Simulation summary

Compound, Symmetry, System, Functional, Remark, Result, observed
CHfNTi, P4/mmm, "neutral missing C atom, simulation box of 32 atoms", PBEsol, -, density of states within about 0.4 eV of the Fermi level 0.285 states/eV per atom, -
AgBiSF2, Cmcm, "(110) surface, 11.0 Å film", r²SCAN, "doubtful: the cells may differ in a second way, such as a distortion that only some of them made, so their differences needn't come from the stated change", surface energy 0.23 J/m², -
copper indium aluminum oxide Cu2InAlO4, C2/m, "neutral missing Cu atom (site 1 of 3), 32-atom host supercell, chemical potentials taken from the elemental phases", r²SCAN, -, formation energy 1.22 eV, -
Ba5Se4Te, Immm, -, PET-OMAD-S (machine-learned potential), -, bulk modulus 36 GPa, -
(110)-oriented Heusler InNi2Zr surface, -, d_slab = 4.4 Å, PBEsol, -, surface energy 1.69 J/m², -
indium aluminum antimonide In6AlSb7, Cm, -, HSEsol, -, calculated widest gap near the Fermi level 0.369 eV; calculated gap between filled and empty levels 0.369 eV, -
Ti3WRu4, R-3m, "(11-20) surface, 8.6 Å film", HSE12s, -, work function 4.68 eV, -
Bi2Ge2MgPt7, Fmmm, "substitutional Ga impurity at the Ge site, 1-in-4 replacement", SG4, doubtful: it includes the strain energy of another functional's geometry, substitution energy 0.38 eV, -
MgO4SiZn, C2/m, "neutral missing Mg atom (site 1 of 2), simulation box of 28 atoms", HSE06, -, calculated widest gap near the Fermi level 4.340 eV; calculated gap between filled and empty levels 0.216 eV; net spin moment of the cell 2 μB; largest spin moment on one atom 0.309 μB, -
Nb3W3Mo2 intermetallic, Immm, "(100)-oriented surface, d_slab = 9.0 Å", HSE12, doubtful: it includes the strain energy of another functional's geometry, surface energy 3.19 J/m², -
GeMg2N4Si, Pmn21, -, LDA (VWN), -, calculated smallest direct gap 2.566 eV, -
CaCu2Al2 intermetallic, I4/mmm, -, r²SCAN, -, density of states within about 0.4 eV of the Fermi level 0.442 states/eV per atom, -
TiIrZn2 intermetallic, P21/m, "(100)-oriented surface, d_slab = 9.9 Å", LDA, doubtful: it includes the strain energy of another functional's geometry, surface energy 1.63 J/m², -
NbV4W5 intermetallic, P4/mmm, "(110)-oriented surface, d_slab = 6.5 Å", HSE06, doubtful: it includes the strain energy of another functional's geometry, surface energy 3.30 J/m², -
calcium platinum phosphide CaPt3P, I4mm, "(100)-oriented surface, d_slab = 8.0 Å", HSE06, -, calculated band gap 0.00 eV, "bulk CaPt3P (antiperovskite-based tetragonal, P4/nmm): band gap 0 eV (a metal, no gap)"
Sc2Al3Ge2, C2/m, -, r²SCAN+SOC, -, density of states within about 0.4 eV of the Fermi level 0.294 states/eV per atom, -
YPd2Sn intermetallic, P63/mmc, -, PBEsol, -, density of states within about 0.2 eV of the Fermi level 0.488 states/eV per atom; shear modulus (Hill average) 46.97 GPa; Young's modulus (Hill average) 124.7 GPa; elastic constant C11 203.8 GPa; elastic constant C12 98.93 GPa; elastic constant C13 78.63 GPa, -
IrCoNiAl3 intermetallic, Amm2, "(010)-oriented surface, d_slab = 4.1 Å", PBEsol, -, density of states within about 0.2 eV of the Fermi level 0.752 states/eV per atom; largest spin moment on one atom 0.000 μB, -
LaAuIn5 intermetallic, P4/mmm, "neutral In-on-La antisite defect, simulation box of 28 atoms", r²SCAN+SOC, -, density of states within about 0.4 eV of the Fermi level 0.421 states/eV per atom, -
TiTa2Mo3, P4/mmm, "(110) surface, 9.0 Å film", LDA, -, calculated band gap 0.00 eV, -
chalcopyrite As2MgSi, I-42d, "substitutional Cl impurity at the As site, 12.5% Cl substitution", HSE06, -, lattice constant a 5.854 Å; lattice constant c 11.23 Å; mean distance from the doped site to its 4 nearest neighbours 2.695 Å; change in volume per atom 2.379 %, -
(100)-oriented C2NTi6 surface, P42/mnm, d_slab = 5.0 Å, r²SCAN, -, mean distance to the nearest neighbour 2.040 Å; distance between the film's outermost nuclei 3.881 Å; shortest distance between two atoms 1.970 Å, -
HfCu2 intermetallic, P6/mmm, "substitutional Au impurity at the Cu site, 1-in-24 replacement", LDA, doubtful: it includes the strain energy of another functional's geometry, substitution energy -0.53 eV, -
Hf2Ge, I4/mcm, -, LDA, -, density of states within about 0.4 eV of the Fermi level 0.465 states/eV per atom, -
strontium nickel germanide Sr2NiGe, R3m, "neutral Ni-on-Ge antisite defect, 28-atom host supercell, chemical potentials taken from the elemental phases", SevenNet-l3i5 (machine-learned potential), -, formation energy 1.70 eV, -
copper hafnium selenide Cu2HfSe3, P-1, "substitutional I impurity at the Se site (next to 3 Cu and 3 Hf), 1-in-12 replacement", optB88-vdW, -, calculated widest gap near the Fermi level 0.730 eV; calculated gap between filled and empty levels 0.000 eV, -
HfZrTi2O8, P422, -, HSE06, doubtful: it includes the strain energy of another functional's geometry, energy of mixing from HfTiO4 and ZrTiO4 in the P4/nbm structure 0.328 meV/atom, -
(010)-oriented Co2O7P2 surface, P21/c, d_slab = 14.5 Å, HSE06, not the ground state, mean distance to the nearest neighbour 1.613 Å; distance between the film's outermost nuclei 13.92 Å; shortest distance between two atoms 1.511 Å, -
IrCo7, Fm-3m, -, PBEsol, -, density of states within about 0.4 eV of the Fermi level 1.316 states/eV per atom; spin polarisation near the Fermi level -36.91 %; largest spin moment on one atom 1.889 μB, -
Br2Ca3ClP, P4/mmm, -, mBEEF, -, volume 28.8 Å³ per atom, -
(010)-oriented Gd2O7Si2 surface, P21/c, d_slab = 16.5 Å, r²SCAN, -, ionization energy 6.35 eV, -
TiVInC, P-3m1, "neutral V vacancy, 32-atom cell, from the pure elements", r²SCAN, -, formation energy 2.88 eV, -